Computed values

r2SCAN meta-GGA predicts that ThLiNaTeO6 (P2_1) has a ΔHf of -2.35 eV atom⁻¹.

r2SCAN+U predicts that PtNi3Na3O8 (R-3) has a cell volume per atom of 10.9 Å³/atom.

r2SCAN meta-GGA gives Bi5Tl2O12 (P-1) a magnetization M of 0.05 μB per atom.

r2SCAN meta-GGA gives CaSiF6 (Cmc21) a magnetization M of 0.00 μB per atom.